Simulation summary

- (001)-oriented polar orthorhombic HfO₂ (space group Pca2_1) between short-circuited titanium-terminated TiN(111) electrodes, 8 cation planes thick, rock-salt TiN strained to fit the film, abrupt single-domain model, polarization counted from cubic fluorite, with 1/2 O added for each outermost cation at its top interface, polarized toward the top interface: spin-polarized r2SCAN+rVV10 on geometries relaxed without spin (remark: the same calculation in HSE06 missed its lab check) Schottky barrier for electrons ΦBn (P away from the contact) 1.05 eV, electron barrier height for polarization directed toward the interface 0.87 eV, hole SBH at the interface on the tail side of the polarization vector 3.91 eV, Φp (P pointing toward the interface) 4.09 eV
- a shorted capacitor of polar (Pca21) Hf0.5Zr0.5O2 (111) between Rh(111) electrodes, 6 cation planes thick, ordered alloy, fcc Rh strained to fit the film, abrupt single-domain model, polarization counted from cubic fluorite, with 1/2 O removed and 1/2 N added for each outermost cation at its top interface, polarized away from the top interface: RPBE on r2SCAN+rVV10 geometries (remark: the same calculation in HSE06 missed its lab check) Schottky barrier for electrons ΦBn (P away from the contact) 1.66 eV, electron barrier height for polarization directed toward the interface 1.96 eV, hole SBH at the interface on the tail side of the polarization vector 2.47 eV, Φp (P pointing toward the interface) 2.18 eV
- a shorted capacitor of wurtzite Ga0.67Sc0.33N (0001) between Al-ended NiAl(001) electrodes, 8 cation planes thick, ordered alloy with zigzag chains of the rarer cation, CsCl-type NiAl strained to fit the film, abrupt single-domain model: RPBE on r2SCAN+rVV10 geometries (remark: the same calculation in HSE06 missed its lab check) Schottky barrier for electrons ΦBn (P away from the contact) 0.77 eV, electron barrier height for polarization directed toward the interface 1.71 eV, hole SBH at the interface on the tail side of the polarization vector 2.43 eV, Φp (P pointing toward the interface) 1.49 eV
- a shorted capacitor of wurtzite Al0.67Sc0.33N (0001) between Ti-ended TiN(111) electrodes, 8 cation planes thick, ordered alloy with zigzag chains of the rarer cation, rock-salt TiN strained to fit the film, abrupt single-domain model, with 1/3 N removed and 1/3 O added for each outermost cation at its top interface, polarized away from the top interface: LDA on r2SCAN+rVV10 geometries (remark: the same calculation in HSE06 missed its lab check; the electrode is strained by up to 5.6%; a band edge may be pinned at the Fermi level) Schottky barrier for electrons ΦBn (P away from the contact) 0.23 eV, electron barrier height for polarization directed toward the interface 1.48 eV, hole SBH at the interface on the tail side of the polarization vector 2.66 eV, Φp (P pointing toward the interface) 1.41 eV
- a shorted capacitor of polar (Pca21) Hf0.5Zr0.5O2 (001) between Ti-ended TiN(111) electrodes, 8 cation planes thick, ordered alloy, rock-salt TiN strained to fit the film, abrupt single-domain model, polarization counted from cubic fluorite, with 1/6 O added for each outermost cation at its top interface, polarized toward the top interface: TASK on r2SCAN+rVV10 geometries (remark: the same calculation in HSE06 missed its lab check; sensitive to spin) electron barrier height for polarization directed toward the interface 0.90 eV